Calculations on the (110) facet of orthorhombic Ag7Al3 (space group Pmm2, no. 25) (t_film = 4.7 Å) with PBEsol yield a workfunction of 4.51 eV.

Calculations on the (110) facet of monoclinic SrCaAg (space group C2/m, no. 12) (t_film = 16.1 Å) with LDA yield a workfunction of 1.64 eV.

With PBEsol, we obtain for the (110) facet of tetragonal Ni4AgAl5 (space group P4/mmm, no. 123) (t_film = 8.1 Å) a workfunction of 4.72 eV.

With r2SCAN, we obtain for the (11-20) facet of rhombohedral Sc2SbS (space group R-3m, no. 166) (t_film = 9.5 Å) a workfunction of 3.68 eV.

Calculations on the (10-10) facet of hexagonal Zr3RhCo2Ga3 (space group P-62m, no. 189) (t_film = 18.0 Å) with HSE06 yield a workfunction of 4.02 eV.

With rev-vdW-DF2, we obtain for the (11-20) surface of Sc2BiS (space group R-3m) (5.7 Å film) a workfunction of 4.10 eV.

Calculations on the (11-20) facet of trigonal ZrNiAuAl (space group P-3m1, no. 164) (t_film = 10.6 Å) with r²SCAN+rVV10 yield a workfunction of 4.50 eV.

Calculations on a 2D sheet of rhombohedral CdSnSeTe (space group R3m, no. 160) (2-layer-thick film) with r²SCAN+D3(BJ) (remark: doubtful) yield a workfunction of 4.49 eV.

With HISS, we obtain for the (110) facet of tetragonal Co3Pt4Cu (space group P4/mmm, no. 123) (t_film = 3.8 Å) (remark: doubtful: the cells may be in different spin or electronic states, so their differences needn't come from the stated change) a workfunction of 5.10 eV.

Calculations on a (100) film of Ru4Ir4Co (about 8 Å thick (on the ordered crystal's own axes), with Pt for the outermost Ir) with PBEsol yield a workfunction of 4.86 eV.

Calculations on the (110) facet of tetragonal V2Pt3 (space group I4/mmm, no. 139) (t_film = 5.7 Å) with HSE06 yield a workfunction of 4.94 eV.

Calculations on the (100) facet of orthorhombic La3Al2Sn2 (space group Immm, no. 71) (t_film = 4.4 Å) with PBEsol yield a workfunction of 3.36 eV.

Calculations on the (0001) facet of hexagonal MnNi3 (space group P63/mmc, no. 194) (t_film = 8.1 Å) with r²SCAN+rVV10 yield a workfunction of 4.63 eV.

With r²SCAN+rVV10, we obtain for the (001) surface of Mn6Co5Ni (space group Immm) (18.0 Å film) a workfunction of 4.47 eV.

With HSE06, we obtain for the (001) facet of cubic Pd4Al (space group P213, no. 198) (t_film = 6.6 Å) a workfunction of 4.63 eV.

With rev-vdW-DF2, we obtain for the (110) surface of ScZrRuGa (space group P4mm) (6.9 Å film) a workfunction of 4.30 eV.

With r2SCAN, we obtain for a thin (001)-oriented layer of TiTa2Ge6 (approximately 14 Å in thickness, {0001}-oriented in the parent hexagonal frame, molybdenum in place of the outermost tantalum) a workfunction of 4.51 eV.

Calculations on the (001) surface of BiO2 (space group C2/c) (6.6 Å film) with vdW-DF2 yield a workfunction of 5.69 eV.

With r2SCAN, we obtain for the (110) facet of tetragonal Zr2PdGa (space group P4/mmm, no. 123) (t_film = 10.7 Å) a workfunction of 3.85 eV.

With HSEsol, we obtain for the (101) facet of tetragonal Hf5MnRh4 (space group P4/mmm, no. 123) (t_film = 9.4 Å) a workfunction of 3.75 eV.

With HISS, we obtain for the (101) facet of tetragonal MgSc3Au2 (space group P4/mmm, no. 123) (t_film = 13.0 Å) a workfunction of 3.66 eV.

With r²SCAN+D3(BJ)-ATM, we obtain for the (110) facet of cubic Sr2Ir (space group Fm-3m, no. 225) (t_film = 7.6 Å) a workfunction of 2.79 eV.

Calculations on the (100) facet of tetragonal Y3CBi (space group P4/mbm, no. 127) (t_film = 10.3 Å) with r2SCAN yield a workfunction of 2.85 eV.

With optB88-vdW, we obtain for the (110) facet of monoclinic Sr4RhAg (space group C2/c, no. 15) (t_film = 14.3 Å) a workfunction of 1.78 eV.